Simulation summary

r2SCAN run on NiSi (nickel monosilicide) (Pnma), one extra Nb atom, Ni-site kick-out, with the displaced Ni kept in the cell finished: Bader charge of Nb = 0.95 e, magnetic moment of Nb = 0 μB, relaxation volume = 24.8 Å³, shortest Nb-Si distance = 2.42 Å, shortest Nb-Ni distance = 2.66 Å